DFT results

When ordered Fe2Ga0.5Al0.5N in P-6m2 is calculated with PBEsol, the density is 7.088 g/cm³, the mean distance to the nearest neighbour is 2.061 Å, the lattice constant a is 2.831 Å, the lattice constant c is 11.75 Å and the mean distance from the Fe site to its 3 nearest neighbours is 1.897 Å.
We ran PBEsol on BaLaTi2S5 in P4/mmm (remark: without LO-TO splitting) and found that its top optical phonon is 432 cm-1.